Simulation summary

silver(I) tricyanomethanide (Ima2), 2D form, 2 layers / HISS / electron band mass: 1.32 mₑ